Calculated properties

Task: estimate the r²SCAN result for monoclinic Sr₂Na₂TeS₄ (space group No. 12).
Answer: volume 26.6 Å³ per atom